Relaxed structures from a DFT study of the reaction Rh(CH2CHCH2)(CO)2* → Rh(CO)2* + CH2CHCH2* on Rh(111) precovered with 9.9 H per nm²

They can include metastable forms and reference structures, such as a clean host or a free molecule. Learned potentials proposed many of the starting structures, and made any amorphous part.

A slab (H10Rh64), relaxed in rev-vdW-DF2 with the first 32 atoms held:
74
Lattice="10.7803 0 0 -5.3901 9.336 0 0 0 25" pbc="T T F"
Rh 0 1.556 6
Rh 2.695 1.556 6
Rh 5.39 1.556 6
Rh 8.085 1.556 6
Rh -1.347 3.89 6
Rh 1.347 3.89 6
Rh 4.043 3.89 6
Rh 6.738 3.89 6
Rh -2.695 6.224 6
Rh 0 6.224 6
Rh 2.695 6.224 6
Rh 5.39 6.224 6
Rh -4.043 8.558 6
Rh -1.348 8.558 6
Rh 1.348 8.558 6
Rh 4.043 8.558 6
Rh 1.347 0.778 8.2
Rh 4.043 0.778 8.2
Rh 6.738 0.778 8.2
Rh 9.433 0.778 8.2
Rh 0 3.112 8.2
Rh 2.695 3.112 8.2
Rh 5.39 3.112 8.2
Rh 8.085 3.112 8.2
Rh -1.347 5.446 8.2
Rh 1.347 5.446 8.2
Rh 4.043 5.446 8.2
Rh 6.738 5.446 8.2
Rh -2.695 7.78 8.2
Rh 0 7.78 8.2
Rh 2.695 7.78 8.2
Rh 5.39 7.78 8.2
Rh 2.697 0.008 10.359
Rh 5.392 0.003 10.367
Rh 8.08 0.002 10.371
Rh 10.774 0.005 10.361
Rh 1.347 2.339 10.369
Rh 4.042 2.338 10.375
Rh 6.735 2.332 10.368
Rh 9.43 2.335 10.375
Rh 0.003 4.667 10.369
Rh 2.695 4.669 10.378
Rh 5.383 4.664 10.367
Rh 8.085 4.663 10.36
Rh -1.342 7.003 10.36
Rh 1.349 7.002 10.376
Rh 4.035 7.001 10.37
Rh 6.734 7.002 10.355
Rh -2.719 6.237 12.52
Rh 5.425 6.249 12.543
Rh -4.049 8.546 12.518
Rh 0.017 1.529 12.574
Rh 2.661 1.532 12.574
Rh 5.403 1.545 12.581
Rh 8.054 1.549 12.586
Rh -1.374 3.933 12.576
Rh 1.323 3.892 12.594
Rh 4.048 3.901 12.607
Rh 6.736 3.919 12.571
Rh -0.054 6.227 12.573
Rh 2.696 6.241 12.608
Rh -1.389 8.549 12.568
Rh 1.333 8.592 12.582
Rh 4.066 8.557 12.569
H 4.012 0.758 13.549
H -0.014 3.114 13.542
H 1.315 5.451 13.549
H -0.045 7.79 13.548
H 9.441 0.759 13.55
H 2.67 3.104 13.55
H 5.402 3.124 13.56
H 8.063 3.141 13.555
H 4.061 5.474 13.556
H 2.704 7.81 13.554
